Calculated properties

Compound, Space group, System, Theory, Remark, γ_surf [J/m2]
ZnHg2Te3, Imm2, "(100)-oriented surface, 9.1 Å film", TPSS, doubtful: it includes the strain energy of another functional's geometry, 0.1